Computed values

compound, symmetry, method, result, expt.
BaIr2Ge2, I4/mmm, r²SCAN, calculated density 10.38 g/cc; E_coh 5.50 eV per atom; N(EF) 0.20 per eV per atom, -
Ba2Eu2Sb2O, I4/mmm, PBE, calculated density 6.18 g/cc; energy above the convex hull of competing phases -65 meV per atom; E_coh 3.94 eV per atom; N(EF) 0.17 per eV per atom, -
Mg2SiO4, Fd-3m, PBE, calculated density 3.45 g/cc; energy above the convex hull of competing phases 75 meV per atom; E_coh 5.60 eV per atom, density 3.562 g/cm³ (ringwoodite)
Gd3GaS6, Pnnm, PBE, calculated density 5.62 g/cc; energy above the convex hull of competing phases 108 meV per atom; E_coh 4.86 eV per atom, -